{"formula": "SnSbAs2", "sg": "Cm", "xc": "r2SCAN+rVV10", "R at λ = 450 nm [%]": 76, "R at λ = 550 nm [%]": 75, "R at λ = 633 nm [%]": 72, "R at λ = 650 nm [%]": 72}
{"formula": "NaMnCO7P", "sg": "P2_1", "xc": "HSE", "largest magnitude of the magnetisation integrated over one Mn-centred atomic sphere [μ_B]": 2.72}
{"formula": "Zn5Pd4Ir", "sg": "P4/mmm", "xc": "r²SCAN", "average interband contribution to Im(ε) in the 800–2500 nm range": 26}
{"formula": "IrCo3Zr4", "sg": "Pmmm", "xc": "r²SCAN", "nearest-neighbour Zr–Co distance [Å]": 2.76, "nearest-neighbour Zr–Ir distance [Å]": 2.80}